First-principles data

Lu3 O6 Ti1 (#148) by r²SCAN+U (remark: the magnetic order is undecided) → net spin moment 0.10 μB/atom
Mg1 P2 Si1 (#26) by r²SCAN → net spin moment 0.00 μB/atom
Cu2 O4 Sr1 (#69) by HSE → net spin moment 0.00 μB/atom
Ga1 Ir2 Sb1 Ta2 (#122) by r²SCAN+rVV10 → net spin moment 0.00 μB/atom
Bi2 Ni1 O4 (#130) by HSE → net spin moment 0.00 μB/atom
O3 Rb2 Sn2 (#166) by r²SCAN → net spin moment 0.00 μB/atom
B4 Ir2 Nb3 (#71) by r²SCAN → net spin moment 0.00 μB/atom
Fe1 La2 Li1 O6 (#121) by r²SCAN+U (remark: the magnetic order is undecided) → net spin moment 0.30 μB/atom
Ac2 Ga1 O6 Sc1 (#148) by r²SCAN → net spin moment 0.00 μB/atom
CdGeN2 (Pna21) by r²SCAN → net spin moment 0.00 μB/atom
As4 Au2 Tb1 Y3 (#194) by r²SCAN (remark: 4f moments left out) → net spin moment 0.00 μB/atom
Ir2 Pt3 (#166) by r²SCAN → net spin moment 0.00 μB/atom
NaTi5O10 (P2/m) by r²SCAN (remark: the magnetic order is undecided) → net spin moment 0.00 μB/atom
B12 Hg4 Sc7 (#164) by r²SCAN → net spin moment 0.00 μB/atom
Ba3 Be1 O5 (#4) by GGA-PBEsol → net spin moment 0.00 μB/atom
ZnS (P42/mnm) by r²SCAN → net spin moment 0.00 μB/atom
C6 Ni2 O15 Rb2 (#167) by r²SCAN+U (remark: the magnetic order is undecided) → net spin moment 0.00 μB/atom
O4 Sc1 V2 (#227) by r²SCAN (remark: the magnetic order is undecided) → net spin moment 0.00 μB/atom
Cs4 Ge4 O15 Ta2 (#166) by r²SCAN → net spin moment 0.00 μB/atom
B2 Fe2 Pt1 (#65) by r²SCAN → net spin moment 0.00 μB/atom
Ni2 Pt3 (#139) by r²SCAN → net spin moment 0.60 μB/atom
N2 Na1 Re1 (#187) by r²SCAN → net spin moment 0.00 μB/atom
Co1 Tc2 Ti1 V2 (#131) by r²SCAN → net spin moment 0.19 μB/atom
Bi1 S1 Sb1 Se2 (#12) by r²SCAN+D4 → net spin moment 0.00 μB/atom